DFT results

Calculations on the transition state of the first step in aqueous-phase Al-O cleavage of the Al2O3 model compound Al(OH)2(H2O)-OAl(OH)2(H2O) by Cl⁻ (3 further explicit waters, etchant at 1 mol/L, a path on which the metal first binds the new group; at this point: Al-Cl forms) with ωB97M-V/SMD//B3LYP-D4 yield a Al-O Wiberg bond order (bond to the leaving group) of 0.41, an intrinsic atomic orbital charge on the central Al of 1.43 e, an intrinsic atomic orbital charge on the leaving O of -0.91 e and a Al-Cl Wiberg bond order (forming bond) of 0.33.
With ωB97M-V/SMD//B3LYP-D4, we obtain for the aqueous cleavage of the Ge-O bond of Ge(OH)2F-OGe(OH)3 (a cluster model of GeO2) by acid hydrolysis with H3O⁺ (3 further explicit waters, etchant at 1 mol/L, associative path) (remark: this method missed its lab check; probably too high, as the hydronium must stay beside the bond) an electronic energy of the reactant complex relative to the separated reactants of -58.9 kJ/mol, an electronic energy of the first transition state relative to the separated reactants (Ge-O forms) of -42.0 kJ/mol, an electronic energy of the first intermediate relative to the separated reactants (adduct) of -62.3 kJ/mol, an electronic energy of the second transition state relative to the separated reactants (H transfer) of -36.7 kJ/mol, an electronic energy of the second intermediate relative to the separated reactants (adduct) of -40.0 kJ/mol and an electronic energy of the third transition state relative to the separated reactants (H transfer) of -40.5 kJ/mol.
Calculations on adsorbed MoCl5 on clean RuAl(110) (coverage 1.00 per nm², intact) with r2SCAN+rVV10 (remark: at best metastable, as a reacted form is lower in r2SCAN+rVV10) yield a net Bader charge on the adsorbate of -1.18 e, a work function change on adsorption of 1.06 eV and a magnitude of the adsorbate's Hirshfeld spin moment of 1.65 μB.
With r2SCAN+rVV10, we obtain for the band of the rock of CH3 bonded to Si (mixed with the antisymmetric Si-C stretch of CH3 bonded to Si; the 3rd highest in wavenumber of 3 such; 2 modes per cell) at the reacting site after the step O-H* + SiMe3(NMe2) → O-SiMe3* + HNMe2 on 4H-SiC(0001) surface with each topmost Si atom terminated by one OH group (1.0 nm² cell) (remark: not checked against measurements; an idealized termination; the product may have lower forms) an infrared intensity (per cell, field normal to the surface) of 0.1 km/mol.
Calculations on Ag7Ca2 (Cmcm) (r2SCAN structure, axes b < a < c) with DFT (PBEsol) yield a product ρλ of resistivity and mean free path (constant mean free path, along a) of 18.2 ×10⁻¹⁶ Ω m², a product ρλ of resistivity and mean free path (constant mean free path, along b) of 18.5 ×10⁻¹⁶ Ω m², a product ρλ of resistivity and mean free path (constant mean free path, along c) of 14.4 ×10⁻¹⁶ Ω m² and a product ρλ of resistivity and mean free path (constant mean free path, from the conductivity's mean over directions) of 16.8 ×10⁻¹⁶ Ω m².
Calculations on RuI3 (Pmmn) with rev-vdW-DF2 (remark: not checked against measurements) yield a harmonic free energy of formation at 200 °C (from solid Ru and I2 gas at 1 bar) of -0.053 eV/atom, a harmonic free energy of formation at 300 °C (from solid Ru and I2 gas at 1 bar) of 0.006 eV/atom and a harmonic free energy of formation at 400 °C (from solid Ru and I2 gas at 1 bar) of 0.065 eV/atom.
Calculations on the initial uptake of (cyclopentadienyl)tris(dimethylamido)hafnium after the inhibitor 1-octanethiol (100 Pa; a layer with a one-molecule gap in each cell wherever it stays) on clean Cu(111) surface versus an a-SiO2 surface with 4.1 OH groups per nm² (precursor at 10 Pa) with transition-state theory on rev-vdW-DF2//r2SCAN+rVV10 (no better than guessing on published processes) (remark: this method missed its lab check on sticking probabilities; first steps on ideal surfaces, not a film's selectivity; one patch of a glass that a learned potential made; the slab has a lower form; this approach missed its lab check on selectivity; uptake on Cu(111) is rough) yield a log10 of the uptake rate on Cu(111) over that on SiO2 (150 °C) of -70.4 and a log10 of the uptake rate on Cu(111) over that on SiO2 (250 °C) of -58.2.
Calculations on Al9Ni2Sr (P6/mmm) (r2SCAN structure) with LAK + Boltzmann transport with a constant mean free path (remark: not checked against measurements) yield a transverse orbital magnetoresistance Δρ/ρ (averaged over three axes, with field times mean free path at 100 T nm) of 1.9 %, a transverse orbital magnetoresistance Δρ/ρ (averaged over three axes, with field times mean free path at 1000 T nm) of 52 %, a longitudinal orbital magnetoresistance Δρ/ρ (averaged over three axes, with field times mean free path at 100 T nm) of 0.78 % and a longitudinal orbital magnetoresistance Δρ/ρ (averaged over three axes, with field times mean free path at 1000 T nm) of 16 %.